{"compound": "hafnium zirconium tin selenide Hf2ZrSnSe8", "space_group": "P3m1, #156", "system": "[11-20]–[0001] shear strain: +2.4%", "method": "PET-OMat-S+D3(BJ) (machine-learned potential)", "strain-induced change in total energy [meV atom⁻¹]": 0.621, "shear stress τ [GPa]": 0.337}
{"compound": "Zn3S2Se", "space_group": "I-4m2", "system": "-0.5% biaxial strain in the (100) plane", "method": "BLYP+D3(BJ)", "strain-induced change in total energy [meV atom⁻¹]": 0.478, "direction-averaged in-plane stress σip (positive for tension) [GPa]": -0.717}
{"compound": "InSiS3", "space_group": "P-31m, #162", "system": "(0001) biaxial strain, ε∥ = +1%, ε⊥ = 0", "method": "r2SCAN+D3(BJ)", "strain-induced change in total energy [meV atom⁻¹]": 2.255, "direction-averaged in-plane stress σip (positive for tension) [GPa]": 1.618}
{"compound": "Sn4SiGe3", "space_group": "Cm", "system": "+0.5% uniaxial strain along [001]", "method": "r2SCAN", "strain-induced change in total energy [meV atom⁻¹]": 0.219, "uniaxial stress (tension positive) [GPa]": 0.498}